First-principles data

| compound | space group | system | theory | calculated band-gap energy [eV] |
|---|---|---|---|---|
| Li7NbP4 | P-43m | - | HSE06 | 2.01 |
| tetragonal Cu3InTe4 | #115 | - | r2SCAN | 0.00 |
| orthorhombic Hg2TeO5 | #33 | - | HSE06 | 1.86 |
| rhombohedral Hf8Nb24BC32 | #160 | no spin | r2SCAN | 0.00 |
| orthorhombic CaB2C6 | #38 | - | HSE06 | 0.96 |
| Pd7Ge | Fm-3m | - | r2SCAN | 0.00 |
| orthorhombic CsHgTe | #71 | - | HSE06 | 1.00 |
| triclinic Y7MgNb8O32 | #1 | - | r2SCANh | 1.79 |